Computed values

When Re on Mo's site in 2H-MoS2 in P63/mmc (2H polytype, at the measured lattice, charge +1, atom: Mo with 6 S at 2.40 Å, 3.2 Å from the defect) is calculated with r2SCAN, the net Bader charge on Mo in the ground state is 1.27 e and the Δq_Bader(Mo) relative to the pristine bulk is 0.03 e.
When a surface Mo atom (bonded to H and 10 Mo, and to Si of the adsorbate; level with the adsorbate-free surface's top heavy atom; one of 2 alike) beside intact adsorbed SiH3(NEt2) on bare Mo(110) (coverage 0.89 per nm²) is calculated with r2SCAN on r2SCAN+rVV10 geometries (remark: at best metastable, as a reacted form is lower), the net Bader charge of the molybdenum atom in the ground state is 0.12 e and the final-state Bader charge of Mo, including the core-hole charge is -0.36 e.